{"formula": "CrVO4-type InPO4", "sg": "Cmcm", "case": "Si substituting for In, 1 in 6", "xc": "DFT (r2SCAN)", "substitution energy E_sub [eV]": 1.22}
{"formula": "trigonal TlHgGaF6", "sg": "P312", "case": "point defect In_Tl, x_In = 12.5%", "xc": "HISS", "calculated max. energy gap near E_F [eV]": 3.777, "calculated ε(lowest unoccupied) − ε(highest occupied) [eV]": 3.777}